Simulation summary

When KNiPO<sub>4</sub> in Pna2<sub>1</sub> is calculated with r2SCAN+U, the maximum local moment m<sub>max</sub> is 1.69 μB, the J<sub>s</sub> is 0.00 T and the energy gain of the FM state over the most stable alternative spin configuration is -6 meV per magnetic atom.
When mariinskite (BeCr<sub>2</sub>O<sub>4</sub>) is calculated with r2SCAN+U, the maximum local moment m<sub>max</sub> is 2.46 μB, the J<sub>s</sub> is 0.00 T and the energy gain of the FM state over the most stable alternative spin configuration is -13 meV per magnetic atom. Experimentally, it has an ordered moment of 1.6 μB (olivine, for Cr, Cr I site, neutron diffraction).
We ran r2SCAN+U on CsNiMnF<sub>6</sub> in Imma and found that its maximum local moment m<sub>max</sub> is 3.30 μB, its J<sub>s</sub> is 0.00 T and its energy gain of the FM state over the most stable alternative spin configuration is -10 meV per magnetic atom.
We ran r2SCAN+U on NaMnF<sub>5</sub> in C2/m and found that its maximum local moment m<sub>max</sub> is 2.43 μB, its J<sub>s</sub> is 0.00 T and its energy gain of the FM state over the most stable alternative spin configuration is -9 meV per magnetic atom.
We ran DFT (r2SCAN) on Ni3Fe2TcO8 in R-3m and found that its maximum local moment m<sub>max</sub> is 3.52 μB and its J<sub>s</sub> is 0.08 T.
When Ni<sub>3</sub>Si<sub>8</sub>O<sub>19</sub> in P1 is calculated with r2SCAN+U (remark: the magnetic order is undecided), the maximum local moment m<sub>max</sub> is 1.68 μB and the J<sub>s</sub> is 0.16 T.
When NiSc2TiO6 in R3 is calculated with r2SCAN+U, the maximum local moment m<sub>max</sub> is 1.69 μB, the J<sub>s</sub> is 0.00 T and the energy gain of the FM state over the most stable alternative spin configuration is -1 meV per magnetic atom.
When NiCoF<sub>6</sub> in P-1 is calculated with r2SCAN+U, the maximum local moment m<sub>max</sub> is 3.05 μB, the J<sub>s</sub> is 0.00 T and the energy gain of the FM state over the most stable alternative spin configuration is -51 meV per magnetic atom.
We ran r2SCAN+U on Fe2SiO6 in P42/mnm and found that its maximum local moment m<sub>max</sub> is 3.42 μB, its J<sub>s</sub> is 0.00 T and its energy gain of the FM state over the most stable alternative spin configuration is -27 meV per magnetic atom.
We ran DFT (r2SCAN) on UCm<sub>2</sub>O<sub>5</sub> in R-3m and found that its maximum local moment m<sub>max</sub> is 6.32 μB.
When Pb2TiReO6 in I4/m is calculated with DFT (r2SCAN), the maximum local moment m<sub>max</sub> is 1.21 μB, the J<sub>s</sub> is 0.00 T and the energy gain of the FM state over the most stable alternative spin configuration is -175 meV per magnetic atom.
We ran DFT-PBE on Tl<sub>2</sub>VI<sub>4</sub> in Pbam and found that its maximum local moment m<sub>max</sub> is 2.63 μB, its J<sub>s</sub> is 0.12 T and its energy gain of the FM state over the most stable alternative spin configuration is 0.0 meV per magnetic atom.
We ran r2SCAN+rVV10 on GdYI5Br in P1 (remark: the magnetic order is undecided) and found that its maximum local moment m<sub>max</sub> is 6.98 μB, its J<sub>s</sub> is 0.25 T and its energy gain of the FM state over the most stable alternative spin configuration is 0.0 meV per magnetic atom.
When CrSbO<sub>3</sub> in Pnma is calculated with r2SCAN+U, the maximum local moment m<sub>max</sub> is 2.45 μB, the J<sub>s</sub> is 0.00 T and the energy gain of the FM state over the most stable alternative spin configuration is -4 meV per magnetic atom.
We ran DFT-PBE on CaCo<sub>2</sub> in Fd-3m and found that its maximum local moment m<sub>max</sub> is 1.52 μB, its J<sub>s</sub> is 0.64 T, its unsigned degree of spin polarisation at E<sub>F</sub> is 75 % and its energy gain of the FM state over the most stable alternative spin configuration is 75 meV per magnetic atom.
We ran DFT (r2SCAN) on NiAu(CN)3 in P21/m and found that its maximum local moment m<sub>max</sub> is 1.56 μB, its J<sub>s</sub> is 0.00 T and its energy gain of the FM state over the most stable alternative spin configuration is -17 meV per magnetic atom.